Simulation summary

r²SCAN+rVV10 run on GdRhCl6 [C2] finished: electron mass within layers = 4.5 m_e, electron density of states mass = 4.3 m_e, effective density of conduction states at 300 K = 2.2e+20 per cm³, distance to the next conduction band of its spin = 0.12 eV, distance to the conduction bottom of the other spin = 0.02 eV, hole mass = 3.0 m_e
r²SCAN+rVV10 run on BaAs₂Se₄ [Cc] finished: energy above hull = 76 meV/atom, cohesive energy = 3.49 eV/atom, density = 5.00 g/cm³